Simulation summary

compound  space group  theory  density of states within about 0.2 eV of the Fermi level [states/eV per atom]
LaAu2Ge2  I4/mmm, no. 139  r2SCAN  0.275